{"formula": "TcAlGe", "sg": "P4/mmm, No. 123", "xc": "r2SCAN meta-GGA", "formation enthalpy [eV per atom]": -0.41}
{"formula": "Sb2O(SO4)2", "sg": "P41212, No. 92", "xc": "r2SCAN meta-GGA", "formation enthalpy [eV per atom]": -1.41}
{"formula": "Y2AsBr2", "sg": "R-3m, No. 166", "xc": "DFT-LDA", "formation enthalpy [eV per atom]": -1.79}
{"formula": "Sr4PdPt4Cd", "sg": "C2/m", "xc": "r2SCAN meta-GGA", "formation enthalpy [eV per atom]": -0.82}
{"formula": "AcBi2", "sg": "Cmcm, No. 63", "xc": "r2SCAN+rVV10", "formation enthalpy [eV per atom]": -0.84}
{"formula": "Ti8C2N", "sg": "C2/m", "xc": "r2SCAN meta-GGA", "formation enthalpy [eV per atom]": -0.72}
{"formula": "CrVO2(OH)2", "sg": "Pm, No. 6", "xc": "r2SCAN+rVV10", "formation enthalpy [eV per atom]": -2.01}
{"formula": "double perovskite La2MgSnO6", "xc": "HSE06 hybrid DFT", "formation enthalpy [eV per atom]": -2.89}
{"formula": "Ga2Nb4O13", "sg": "C2/m, No. 12", "xc": "r2SCAN meta-GGA", "formation enthalpy [eV per atom]": -2.67}
{"formula": "YPt3B", "sg": "P4mm", "xc": "r2SCAN meta-GGA", "formation enthalpy [eV per atom]": -1.01}
{"formula": "Rh8ZnSi3", "sg": "Pm, No. 6", "xc": "r2SCAN meta-GGA", "formation enthalpy [eV per atom]": -0.61}
{"formula": "nickel digermanide (NiGe2)", "sg": "Fm-3m, No. 225", "xc": "GGA-PBEsol", "formation enthalpy [eV per atom]": -0.23}
{"formula": "IrBe2", "sg": "I4/mmm, No. 139", "xc": "r2SCAN meta-GGA", "formation enthalpy [eV per atom]": -0.57}
{"formula": "KNa2Pb3Mg3In3Se12", "sg": "Imma, No. 74", "case": "NM calculation", "xc": "r2SCAN meta-GGA", "formation enthalpy [eV per atom]": -0.99}
{"formula": "ordered ZnI1.5Br1.5", "sg": "C2, No. 5", "xc": "r2SCANh", "formation enthalpy [eV per atom]": -0.75}
{"formula": "Lu4Mo5Re3", "sg": "R-3m", "xc": "r2SCAN meta-GGA", "formation enthalpy [eV per atom]": -0.11}
{"formula": "Sr2ZnTaO6", "sg": "R-3, No. 148", "xc": "r2SCAN+D3", "formation enthalpy [eV per atom]": -2.77}
{"formula": "KPrCdS3", "sg": "R3m, No. 160", "xc": "r2SCAN meta-GGA", "formation enthalpy [eV per atom]": -1.67}
{"formula": "Ca7MgPd", "sg": "F-43m, No. 216", "xc": "r2SCAN meta-GGA", "formation enthalpy [eV per atom]": -0.14}
{"formula": "BaPb4Te5", "sg": "Immm, No. 71", "xc": "r2SCAN meta-GGA", "formation enthalpy [eV per atom]": -0.81}
{"formula": "Zr2CN", "sg": "C2/m, No. 12", "xc": "r2SCAN meta-GGA", "formation enthalpy [eV per atom]": -1.52}
{"formula": "CsSrH3", "sg": "Pm-3m, No. 221", "xc": "r2SCAN+rVV10", "formation enthalpy [eV per atom]": -0.50}
{"formula": "cristobalite-like boron orthophosphate", "xc": "r2SCAN+rVV10", "formation enthalpy [eV per atom]": -2.52}
{"formula": "RbZnCl3", "sg": "Pnma, No. 62", "xc": "r2SCAN+rVV10", "formation enthalpy [eV per atom]": -1.80}
{"formula": "Hg2GaTe3I", "sg": "P21, No. 4", "xc": "r2SCAN+rVV10", "formation enthalpy [eV per atom]": -0.29}
{"formula": "Ga4BiSb3", "sg": "P-43m", "xc": "r2SCAN meta-GGA", "formation enthalpy [eV per atom]": -0.18}
{"formula": "SrAg2Sn2", "sg": "I4/mmm, No. 139", "xc": "r2SCAN meta-GGA", "formation enthalpy [eV per atom]": -0.38}
{"formula": "Pt2AuO6", "sg": "P42/mnm, No. 136", "xc": "r2SCAN meta-GGA", "formation enthalpy [eV per atom]": -0.33}
{"formula": "Pb2ZnMoO6", "sg": "Imm2, No. 44", "xc": "r2SCAN+U", "formation enthalpy [eV per atom]": -1.68}
{"formula": "HfZn", "sg": "Pm-3m, No. 221", "xc": "r2SCAN meta-GGA", "formation enthalpy [eV per atom]": -0.24}
{"formula": "ordered In0.5Al0.5Sb", "sg": "I-42d, No. 122", "xc": "r2SCAN+rVV10", "formation enthalpy [eV per atom]": -0.22}
{"formula": "Ca2AgBiTe4", "sg": "Cmmm, No. 65", "xc": "r2SCAN+rVV10", "formation enthalpy [eV per atom]": -1.03}